At the r2SCAN level, orthorhombic Na<sub>3</sub>AgS<sub>2</sub> (space group Ibam) (absolute temperature 300 K) shows a lattice thermal conductivity κ<sub>L</sub> of 1.8 W/m·K, a lattice thermal conductivity κ<sub>l</sub> in the absence of isotopic disorder of 1.8 W/m·K, a polycrystalline lattice thermal conductivity (100 nm grain size) of 1.4 W/m·K, a phononic thermal diffusivity of 1.1 mm²/s, a ρc_v of 1.69 MJ/(m³ K) and a heat-capacity-weighted anharmonic linewidth-to-frequency ratio in percent of 4.3.

At the r2SCAN+SOC level, tetragonal Pd<sub>5</sub>InAs (space group P4/mmm) (remark: The undoped crystal's own electrons and holes change the coefficient by 10 μV/K or more up to 10²⁰ per cm³ at 300 K, up to 10²¹ at 600 K and up to 10²¹ at 900 K, and the second set's often at heavier doping and lower temperature too. Those values, of which some even have their sign reversed, hang on the overlap, and on giving electrons and holes the same relaxation time. r2SCAN can close a real gap) shows a n<sub>i</sub>(300 K) of 1.7e+21 per cm³, a n<sub>i</sub>(600 K) of 1.8e+21 per cm³ and a n<sub>i</sub>(900 K) of 1.9e+21 per cm³.

According to r2SCAN+rVV10, NbF4 (space group I4/mmm) (at 300 K) has a cubic-to-harmonic force ratio in percent at classical thermal displacements of 21, a percent 4-phonon contribution to τ⁻¹ of heat-carrying phonons of 31 and a percentage of lattice thermal conductivity from wave-like tunnelling of 12.

According to r2SCAN+rVV10, monoclinic Ba<sub>3</sub>Mg<sub>2</sub>As<sub>4</sub> (space group C2/m) (absolute temperature 300 K) has a phonon frequency at which cumulative κ<sub>lat</sub> reaches 50% of the total of 44 cm^-1 and a phonon frequency at which cumulative κ<sub>lat</sub> reaches 90% of the total of 100 cm^-1.

According to r2SCAN and r2SCAN+rVV10, rhombohedral HgIn<sub>4</sub>P<sub>4</sub>S (space group R3m) (remark: signs depend on the cell's orientation) has an ionic contribution to the electro-optic coefficient r<sub>22</sub> of 1.68 pm/V, an ionic contribution to the electro-optic coefficient r<sub>51</sub> of 1.66 pm/V, an ionic contribution to the electro-optic coefficient r<sub>13</sub> of 0.02 pm/V and an ionic contribution to the electro-optic coefficient r<sub>33</sub> of 1.43 pm/V.

At the r2SCAN level, orthorhombic GaAlO<sub>3</sub> (space group Pna2<sub>1</sub>) (remark: signs depend on the cell's orientation) shows an ionic contribution to the electro-optic coefficient r<sub>51</sub> of -0.53 pm/V, an ionic contribution to the electro-optic coefficient r<sub>23</sub> of 0.32 pm/V, an ionic contribution to the electro-optic coefficient r<sub>33</sub> of -0.09 pm/V, an ionic contribution to the electro-optic coefficient r<sub>42</sub> of -0.18 pm/V and an ionic contribution to the electro-optic coefficient r<sub>13</sub> of 0.04 pm/V.

According to r2SCAN, rock-salt HfN (space group Fm-3m) has a room-temperature resistivity of 16.0 μΩ cm. Experiment gives it a resistivity of 33 μΩ cm (fcc).

At the HSE06 level, trigonal Rb<sub>2</sub>NbF<sub>6</sub> (space group P-3m1) shows an electronic contribution to the dielectric constant of 2.18, a refraction index of 1.48, a refractive index anisotropy (Δn) of 0.016, a normal-incidence reflectivity from ε<sub>∞</sub> of 0.037 and an electronic polarizability volume of 10.2 Å³ per formula unit.

At the r2SCAN+U level, tetragonal BaMn<sub>2</sub>V<sub>2</sub>O<sub>8</sub> (space group I4<sub>1</sub>/acd) shows an average phonon frequency of the Ba atoms of 90 cm^-1, an average phonon frequency of the Mn atoms of 190 cm^-1, an average phonon frequency of the V atoms of 415 cm^-1 and an average phonon frequency of the O atoms of 416 cm^-1.

At the HSE06+SOC level, conduction electrons in monoclinic Cu<sub>2</sub>CdGeTeSe<sub>3</sub> (space group Cm) shows a maximum power factor divided by relaxation time at room temperature with a Seebeck coefficient magnitude of at least 100 μV/K of 1.1 ×10¹⁰ W/(m K² s), a maximum power factor divided by relaxation time at 600 K with a Seebeck coefficient magnitude of at least 100 μV/K of 7.6 ×10¹⁰ W/(m K² s) and a maximum power factor divided by relaxation time at 900 K with a Seebeck coefficient magnitude of at least 100 μV/K of 18 ×10¹⁰ W/(m K² s).

At the r2SCAN level, calcite-type GaBO3 (space group R-3c) shows a closest B–O contact distance of 1.38 Å and a closest Ga–O contact distance of 1.99 Å.

According to HSE06+SOC, orthorhombic SrIr<sub>2</sub>B<sub>2</sub> (space group Fddd) has a σ<sub>aa</sub>/τ at zero doping and T = 300 K of 85 ×10¹⁸ per Ω m s, a σ<sub>aa</sub>/τ at zero doping and T = 600 K of 87 ×10¹⁸ per Ω m s, a σ<sub>aa</sub>/τ at zero doping and T = 900 K of 91 ×10¹⁸ per Ω m s, an intrinsic b-axis conductivity per unit relaxation time (σ<sub>b</sub>/τ) at room temperature of 140 ×10¹⁸ per Ω m s, an intrinsic b-axis conductivity per unit relaxation time (σ<sub>b</sub>/τ) at T = 600 K of 140 ×10¹⁸ per Ω m s and an intrinsic b-axis conductivity per unit relaxation time (σ<sub>b</sub>/τ) at T = 900 K of 140 ×10¹⁸ per Ω m s.

According to HSE06+SOC, conduction electrons in cubic HfOSe (space group P2<sub>1</sub>3) has a Seebeck coefficient S at T = 900 K and doping concentration 1e+18 cm⁻³ of -756 μV K⁻¹, a Seebeck coefficient S at T = 900 K and doping concentration 1e+19 cm⁻³ of -558 μV K⁻¹, a Seebeck coefficient S at T = 900 K and doping concentration 1e+20 cm⁻³ of -361 μV K⁻¹ and a Seebeck coefficient S at T = 900 K and doping concentration 1e+21 cm⁻³ of -172 μV K⁻¹.

At the HSE06+SOC level, holes in orthorhombic magnesium chromate(VI) (space group Cmcm) shows a maximum power factor divided by relaxation time at room temperature with a Seebeck coefficient magnitude of at least 100 μV/K of 11 ×10¹⁰ W/(m K² s).

At the r2SCAN level, orthorhombic Li<sub>3</sub>AlSiO<sub>5</sub> (space group Pna2<sub>1</sub>) (remark: signs depend on the cell's orientation) shows a Pockels coefficient r<sub>33</sub> of 1.98 pm/V, a Pockels coefficient r<sub>42</sub> of -0.63 pm/V, a Pockels coefficient r<sub>23</sub> of -0.56 pm/V, a Pockels coefficient r<sub>51</sub> of -0.48 pm/V and a Pockels coefficient r<sub>13</sub> of -0.42 pm/V.

According to r2SCAN, PrRu2Ge2 (space group I4/mmm) has a superconducting transition temperature for μ* = 0.10 without 4f moments of 0.00 K and a superconducting transition temperature for μ* = 0.16 without 4f moments of 0.00 K.

According to HSE06+SOC, holes in CdZr4(PO4)6 (space group R-3) has a largest ratio of power factor to scattering time at room temperature of 4.7 ×10¹⁰ W/(m K² s), a largest ratio of power factor to scattering time at 600 K of 5.0 ×10¹⁰ W/(m K² s) and a largest ratio of power factor to scattering time at 900 K of 5.0 ×10¹⁰ W/(m K² s).

At the r2SCAN+U level, orthorhombic Ba<sub>4</sub>MnRuO<sub>8</sub> (space group Cmmm) shows a net spin moment of 0.00 Bohr magnetons per atom.

According to r2SCAN, monoclinic CsAg(NO<sub>3</sub>)<sub>2</sub> (space group C2/m) has a percent a-axis strain at 1% volumetric strain of 0.41, a per cent change in b-axis length for a unit-cell volume change of 1 per cent of 0.32 and a percent change in lattice parameter c per 1% change in volume of 0.38.

According to r2SCAN+SOC, holes in SrBiO2I (space group Cmcm) has a Seebeck coefficient S at room temperature and doping concentration 1e+18 cm⁻³ of 655 μV K⁻¹, a Seebeck coefficient S at room temperature and doping concentration 1e+19 cm⁻³ of 457 μV K⁻¹, a Seebeck coefficient S at room temperature and doping concentration 1e+20 cm⁻³ of 263 μV K⁻¹ and a Seebeck coefficient S at room temperature and doping concentration 1e+21 cm⁻³ of 102 μV K⁻¹.

According to r2SCAN+SOC, hexagonal ScAlCO (space group P6<sub>3</sub>mc) has an intrinsic σ/τ at 900 K of 0.0016 ×10¹⁸ per Ω m s.

According to r2SCAN, tetragonal MgCdGe<sub>2</sub>P<sub>4</sub> (space group I-4) has an average on-site harmonic force constant for magnesium of 105 N/m, an average on-site harmonic force constant for cadmium of 95 N/m, an average on-site harmonic force constant for germanium of 207 N/m and an average on-site harmonic force constant for phosphorus of 175 N/m.

According to r2SCAN, monoclinic Cu<sub>2</sub>SiS<sub>3</sub> (space group Cc) has a strongest infrared line wavenumber of 553 cm^-1, a maximum IR mode intensity of 488 km/mol, a total IR intensity of 1821 km/mol and a highest polar longitudinal optical phonon frequency of 581 cm^-1.

According to HSE06, monoclinic tungstic oxide (space group P2<sub>1</sub>/c) has an electronic contribution to the dielectric constant of 4.92, a refraction index of 2.22, a refractive index anisotropy (Δn) of 0.253, a normal-incidence reflectivity from ε<sub>∞</sub> of 0.143 and an electronic polarizability volume of 7.18 Å³ per formula unit. Experimentally, WO3 (amorphous) has a refractive index of 2.5 (film, at 500 nm, effective index, CVD at 200 C on Si(111), as-deposited, possibly off-stoichiometric, ellipsometry). Experimentally, WO3 (phase not stated) has an electronic permittivity of 5 (298 K, evaporated film).